Calculated properties

- methylated amorphous SiO$_{2}$ with 2.8 Si-CH$_{3}$/nm² and 1.4 OH/nm² (model of SiOCH), reaction EtSH → SEt* + H* (by S-H scission, opening one of the surface's Si-O bonds; EtSH = ethanethiol), 1.45 nm² supercell: rev-vdW-DF2//r2SCAN+rVV10 (remark: r2SCAN+rVV10 missed its lab check on barriers; one patch of a glass that a learned potential made; the slab may have a lower form) E$_{a}$ from the adsorbed state 1.52 eV, E$_{TS}$ relative to the separated reactants 0.91 eV
- Si(100) 2×1 with both atoms of every dimer bearing one Cl, etch step (*Si)2(*SiCl)SiCl + HCl(g) → (*Si)(*SiCl)SiCl2 + *SiH (HCl breaking the Si-Si back bond), 1.18 nm² surface cell: ωB97M-V//r2SCAN+rVV10 (remark: r2SCAN+rVV10 missed its lab check on barriers) intrinsic activation energy (relative to the adsorbed reactant) 1.81 eV, transition state energy with respect to the separated reactants 1.66 eV, barrier height for the reverse reaction 1.63 eV, overall activation energy, taken as the largest climb from any state to a later one 1.81 eV